DFT results

At the MACE-MPA-0+D3(BJ) (machine-learned potential) level, Ba2BiSb3O8 (Cm) shows a cell volume per atom of 20.9 Å³ per atom.